r2SCAN+rVV10//rev-vdW-DF2 gives CCHCHCHCHC* on TiSi2(131) (C54 phase, Si/Ti termination, cell with a < b < c) (remark: the same calculation in rev-vdW-DF2 missed its lab check) a formation energy relative to CH4(g) and H2(g) of 7.16 eV.
optB88-vdW//rev-vdW-DF2 gives SiH3SiH2 adsorbed on Mo(110) precovered with 5.3 I per nm² (1.12 nm² cell) (remark: the same calculation in rev-vdW-DF2 missed its lab check on clean surfaces; the layer rearranges into a higher form than its reference, and a lower one may exist; an adsorbate has partly split; an adsorbed state may be short-lived) a formation energy relative to SiH4(g) and H2(g) of -1.39 eV and a weakening of adsorption relative to the clean surface (positive if weaker) of 0.70 eV.
r2SCAN+rVV10//rev-vdW-DF2 predicts that Ni(CH2CHCH2)Cp adsorbed on Ni/Si-terminated NiSi(111) precovered with 4.3 I per nm² (1.16 nm² cell) (remark: the same calculation in rev-vdW-DF2 missed its lab check on clean surfaces) has a formation energy with respect to gas-phase allyl(cyclopentadienyl)nickel of -0.99 eV.
HSE06 hybrid DFT gives a Si vacancy near the interface of SiO2 on 4H-SiC(1-100) (1.9 Å into the 4H-SiC from interface 1, at a site bonded to 4 C, Fermi level at the VBM of 4H-SiC, against Si) (remark: one site in one model; the defect moves or rebonds away from this site; its rebonding leaves an atom further out short of a bond; not checked against measurements) an E_f (q = +2) of 3.78 eV and an E_f (q = +1) of 4.87 eV.